Computed values

| crystal | space group | system | functional | remark | result |
|---|---|---|---|---|---|
| Ni2 Rh4 Ta1 W1 | Amm2 | 1/1 superlattice | DFT (PBEsol) | - | DOS within ~0.4 eV of E<sub>F</sub> 0.636 states/eV per atom; highest Gamma-point phonon wavenumber of the calculated cell 281.6 cm^-1 |
| Co2 Fe1 Ge2 Mn1 | P2<sub>1</sub>/c | 2/2 superlattice | r2SCAN meta-GGA | - | DOS within ~0.4 eV of E<sub>F</sub> 0.534 states/eV per atom; spin polarization P close to the Fermi level -33.21 %; largest local magnetic moment (spin contribution) 3.567 μB |
| VSb | P6/mmm | - | DFT (PBEsol) | - | DOS within ~0.4 eV of E<sub>F</sub> 0.847 states/eV per atom |
| As1 P1 Te4 Y6 | P2/m | 1/1 superlattice | r2SCAN meta-GGA | - | DOS within ~0.4 eV of E<sub>F</sub> 0.476 states/eV per atom |
| BaMg2CuIn | I4mm | - | HSE06 hybrid DFT | - | DOS within ~0.4 eV of E<sub>F</sub> 0.598 states/eV per atom |
| Au1 Pd4 | Immm | - | HSE06 hybrid DFT | - | DOS within ~0.4 eV of E<sub>F</sub> 1.071 states/eV per atom |
| B3 Nb2 | Cmcm | - | DFT-LDA | - | DOS within ~0.4 eV of E<sub>F</sub> 0.289 states/eV per atom |
| Au3 Bi1 In1 Sb1 | Cmmm | 1/1 superlattice | PBEsol+D3(BJ) | - | DOS within ~0.4 eV of E<sub>F</sub> 0.462 states/eV per atom |
| rock-salt InSe | - | - | DFT-LDA | - | DOS within ~0.4 eV of E<sub>F</sub> 0.461 states/eV per atom |
| Ge4 Ni1 Pt1 | P2/m | 1/1 superlattice | DFT-LDA | - | DOS within ~0.4 eV of E<sub>F</sub> 0.393 states/eV per atom |
| TaNbCo3Ru | P2/m | 1 + 1 superlattice | r2SCAN meta-GGA | - | DOS within ~0.4 eV of E<sub>F</sub> 0.998 states/eV per atom; spin polarization P close to the Fermi level -10.77 %; largest local magnetic moment (spin contribution) 1.514 μB |
| Mo1 Ru2 Si2 Ta1 | Pmm2 | 1/1 superlattice | TPSS | - | DOS within ~0.4 eV of E<sub>F</sub> 0.505 states/eV per atom |
| C1 Mg1 Mo1 Ti1 | P6<sub>3</sub>mc | - | OFR2 | - | DOS within ~0.4 eV of E<sub>F</sub> 0.645 states/eV per atom |
| Al4 Cu1 Ir1 | Pmmn | 2/2 superlattice | DFT-LDA | - | DOS within ~0.4 eV of E<sub>F</sub> 0.399 states/eV per atom |
| Pb1 Sn1 Te2 | P-3m1 | 3/3 superlattice | HSE06 hybrid DFT | - | DOS within ~0.4 eV of E<sub>F</sub> 0.105 states/eV per atom |
| C2 Mo1 Ta1 | P-6m2 | 1/1 superlattice | DFT (PBEsol) | - | DOS within ~0.4 eV of E<sub>F</sub> 0.510 states/eV per atom |
| B1 C2 Mo1 W1 | Imm2 | 1/1 superlattice | DFT (PBEsol) | - | DOS within ~0.4 eV of E<sub>F</sub> 0.438 states/eV per atom |
| Al2 Nb1 Pd4 Ti1 | P-3m1 | 2/2 superlattice | r2SCAN meta-GGA | - | DOS within ~0.4 eV of E<sub>F</sub> 0.552 states/eV per atom |
| VSeS | P-3m1 | 2 + 2 superlattice | vdW-DF-cx | - | DOS within ~0.4 eV of E<sub>F</sub> 0.665 states/eV per atom |
| TaTiCo2Pt2Al2 | P2/m | 2 + 2 superlattice | WC | - | DOS within ~0.4 eV of E<sub>F</sub> 0.767 states/eV per atom |
| LaAu4Ag | F-43m | - | r2SCAN meta-GGA | - | DOS within ~0.4 eV of E<sub>F</sub> 0.501 states/eV per atom |
| Co2 Cu3 Pt1 | Amm2 | - | DFT-LDA | - | DOS within ~0.4 eV of E<sub>F</sub> 0.943 states/eV per atom; spin polarization P close to the Fermi level -58.14 %; largest local magnetic moment (spin contribution) 1.631 μB |
| B1 C1 Pt6 Sr2 | P4mm | 1/1 superlattice | r2SCAN meta-GGA | - | DOS within ~0.4 eV of E<sub>F</sub> 0.262 states/eV per atom |
| Al1 Fe1 P1 Ru1 | Pmm2 | 2/2 superlattice | r2SCAN meta-GGA | doubtful | DOS within ~0.4 eV of E<sub>F</sub> 0.487 states/eV per atom; spin polarization P close to the Fermi level -19.88 %; largest local magnetic moment (spin contribution) 2.553 μB |